DFT results

Crystal, Space group, Case, Functional, Remark, Result
cubic elemental silicon, #227, "under uniaxial tension along [221], all other stress components relaxed", r²SCAN, -, deformation energy ΔE at 1% strain in tension 1.2 meV/atom; deformation energy ΔE at 2.5% strain in tension 7.0 meV/atom; deformation energy ΔE at 5% strain in tension 27.2 meV/atom; deformation energy ΔE at 7.5% strain in tension 58.9 meV/atom; deformation energy ΔE at 10% strain in tension 100.5 meV/atom; deformation energy ΔE at 12.5% strain in tension 150.2 meV/atom
Al(N(CH3)2)2F* decomposition to Al(N(CH3)2)2* + F* on the Al termination of Al3Ta(110), -, -, harmonic transition-state theory on optB88-vdW//rev-vdW-DF2, the same calculation in rev-vdW-DF2 missed its lab check on barriers, "log10 of the forward rate constant in s⁻¹ at 200 °C 4.9; log10 of the forward rate constant in s⁻¹ at 300 °C 6.4; log10 of the forward rate constant in s⁻¹ at 400 °C 7.5; lg(k_rev/s⁻¹) at 300 °C, site-normalised, unit coverages 12.4; common logarithm of the reaction probability per molecule striking the surface from the gas at 300 °C 0.0"
amorphous Al2O3 with 7.2 OH groups/nm², -, "intact adsorbed EtCOOH, surface concentration Γ = 0.90 nm⁻²", r2SCAN on r2SCAN+rVV10 geometries, "one small patch, and a learned potential made the glass; the surface is metastable, as it has a lower form", E_vac(with adsorbate) − E_vac(without adsorbate) -0.57 eV
wurtzite Al0.75Sc0.25N alloyed with Ga at 8.33% of the cation sites, -, "(0001) layer under equibiaxial strain of +1%, one Al32Sc12Ga4N48 special quasi-random cell, domain-wall-free polarity inversion through the h-BN-like layered structure", HSE06 on r2SCAN+rVV10 geometries, -, computed bandgap energy (at the transition state) 2.9 eV
Cl on O's site in amorphous In-Ga-Zn oxide (In:Ga:Zn = 2:1:1), -, "at an O site originally bonded to Ga at 1.87 Å, Zn at 2.00 Å, In at 2.06 Å, Zn at 2.09 Å", HSE, a learned potential made the glass; not checked against measurements; one site in one model; may include the glass's own relaxation, transition level ε(1+/1-) measured down from the CBM -0.64 eV
Cu, Fm-3m, Fe on Cu's site at the top of the slip by 1/6[11-2] on (111), r²SCAN, -, "iron Bader net charge at the nearest site to the fault plane 0.43 e; d_min(Fe–X) at the site nearest the fault plane, X = any neighboring atom 2.482 Å; Bader charge on Fe in the bulk-like region far from the fault 0.42 e; d_NN(Fe) far from the fault 2.536 Å; relaxation volume at a bulk-like site far from the fault plane 1.3 Å^3"
SiH4 on an amorphous SiO2 film surface with [OH] = 4.1 nm⁻², -, "not dissociated, surface concentration 0.69E14 cm-2", RPBE-D3//r2SCAN+rVV10, "the same calculation in r2SCAN+rVV10 missed its lab check; one small patch, and a learned potential made the glass; the surface is metastable, as it has a lower form", "electronic adsorption energy ΔE_ads, exothermic negative -0.31 eV"
a-InGaZnO4, -, "O atom (neighbours Ga at 1.79 Å (which has 3 O), Zn at 1.94 Å (4 O), Zn at 1.95 Å (4 O); 3.01 Å from the defect) at an O vacancy (charge +1; the missing O was bonded to 2 Ga and 1 Zn; nearest metals Ga at 1.7 Å, Zn at 1.9 Å, In at 2.8 Å, Ga at 2.8 Å and In at 3.4 Å)", HSE06 on r2SCAN geometries, not checked against measurements; a learned potential made the glass; this form is never the stable one in HSE06, Fermi contact coupling A_iso of ¹⁷O -39.3 MHz; ¹⁷O HFC tensor principal value of least magnitude -26.3 MHz; intermediate-magnitude principal component of the oxygen-17 hyperfine interaction -26.6 MHz; principal value of A(¹⁷O) with the largest magnitude -64.9 MHz
bare TiSi2(001) in the C54 phase, -, "MoCl5 adsorbed on a full inhibitor layer of pyridine (bound by pyridine → C5H4N* + H*; 3.8 per nm²), 1.57 nm² of surface per supercell", transition-state theory on optB88-vdW//r2SCAN+rVV10, not checked against measurements; the slab has a lower form; with estimated vibrations, "E_a(molecular desorption, 400 °C) in the Arrhenius rate law 2.49 eV; lg(k_des/s⁻¹), molecular desorption, T = 250 °C -4.6; lg(k_des/s⁻¹), molecular desorption, T = 400 °C 0.8; lg(k_des/s⁻¹), molecular desorption, T = 550 °C 4.1"
aqueous cleavage of the Si-F bond of Si(SiH3)3-F (a cluster model of silicon after a halogen's etch) by HO2⁻ (keeping its O-O bond), -, "extra explicit waters: 3, etchant: 1 M, mechanism: associative", PBE0-D3(BJ)/SMD//B3LYP-D4, this method missed its lab check, maximum Gibbs energy rise from the reactants or any on- or off-path minimum to a later transition state at 25 °C 42.7 kJ/mol; log10 of the pseudo-first-order Eyring rate constant per bond in s⁻¹ at 25 °C and 1 mol/L etchant 5.3
4H-SiC, P63mc, "Cu on C's site, 4H polytype, quasi-cubic (k) C site, charge +3, Cu relaxed off the site, no free-carrier scattering, 1e20 defects/cm³, 300 K, relaxation-time approximation", PBEsol (partly with r2SCAN force constants) + T-matrix and Boltzmann transport, "the same calculation in r2SCAN missed its lab check on dopants that give free carriers; the defect's scattering is probably a little low; may not be converged in the phonon mesh; from a small supercell, whose images affect the defect strongly", cut-off frequency below which phonon modes account for 50% of the lattice heat conduction 2.5 THz; phonon MFP at 50% thermal conductivity accumulation 360 nm
copper on Ru sites in the RuAl(110) / Ti-terminated TiN(111) coincidence interface, -, "area per solute 1.64 nm², supercell with 13:21 surface cells, rotation angle 11.3°, in-plane strains in TiN of 1.7% and -1.2%", r²SCAN, "not checked against measurements; an idealized interface, with no sites tried inside the TiN", energy change on moving the solute from a substitutional site in bulk RuAl to the most stable segregation site 0.05 eV
gas-phase dissociation AlBr3(CO)⁻ → AlBr2(CO)⁻ (as loosely held pieces) + Br, -, -, ωB97M-V//ωB97X-D3(BJ), not checked against measurements, ΔE of dissociation at 0 K 3.59 eV
aqueous cleavage of the Sn-O bond of Sn(CH3)(OH)2-OSn(OH)2CH3 (a cluster model of a tin-oxo resist) by HF with H3O⁺, -, "3 additional explicit water molecules, 1 M pre-associated etchant, alternative to the lowest pathway found, incoming group binds to the metal first", PBE0-D3(BJ)/SMD//B3LYP-D4, "this method missed its lab check; the metal has fewer neighbors than in many solids, so may react far more easily than its film; the metal may hold too few waters; ωB97M-V's barriers on metals are below measured ones; forms with a further bridge, which can be much lower, were left out", activation free energy at 25 °C (largest rise from the reactants or any earlier minimum) 40.4 kJ/mol
orthorhombic Ca2MgPd2, #71, "(110) single crystal, transport along [1-11], fully diffuse surface scattering (p = 0)", r2SCAN + a Boltzmann size-effect model, not checked against measurements; its bulk resistivity comes from a calculation that missed its lab check, "ρ_film (5 nm, 295 K) 20.9 micro-ohm cm; ρ_film (10 nm, 295 K) 14.7 micro-ohm cm; ρ_film (20 nm, 295 K) 11.3 micro-ohm cm"
amorphous Ga2O3, -, "O atom (of a hydroxyl; neighbours Ga at 1.94 Å (which has 5 O); H at 0.971 Å; 0.97 Å from the defect) at interstitial H (charge -1; as a hydroxyl; nearest metals Ga at 2.6 Å, Ga at 2.6 Å, Ga at 2.8 Å, Ga at 2.9 Å and Ga at 3.1 Å)", LAK ΔSCF on r2SCAN geometries, "a learned potential made the glass; metals trap two of the electrons, and in HSE06 such forms are almost never as stable as charge +1; includes a lasting rearrangement of the glass; without the cell's charged background, about 0.2 eV higher per unit of positive charge", core-electron binding energy shift ΔCEBE of O 1s from the O mean in the defect-free film 0.52 eV